Calculated properties

compound  space group  case  functional  remark  result
Hf1 O8 Si2 Sn1  Pm  +3% biaxial strain in the (001) plane, other dimensions held  GGA-PBEsol  doubtful  strain-induced change in total energy 27.53 meV/atom
Fe4 Mg1 Ni1 O8  R3m  +2.25% shear strain between [11-20] and [0001]  rigid-ion Morse (force field)  -  strain-induced change in total energy 0.877 meV/atom; stress in shear 1.229 GPa
N8 Sc7 Y1  P2/m  -1.5% biaxial strain in the (001) plane  PET-OMat-S (machine-learned potential)  -  strain-induced change in total energy 7.654 meV/atom; average in-plane stress (σ_xx + σ_yy)/2 (tensile > 0) -6.958 GPa
C1 N1 Nb1 W1  P3m1  +2.4% biaxial strain in the (0001) plane  PET-OMAD-S (machine-learned potential)  -  strain-induced change in total energy 20.57 meV/atom; average in-plane stress (σ_xx + σ_yy)/2 (tensile > 0) 12.55 GPa